Q: What does the study of adsorption in HSE06+D4 (starting from r²SCAN's structures) give for the α-gallia(0001) surface?
A: The energy of adsorption of fluorine from D4-corrected HSE06 is 1.635 eV.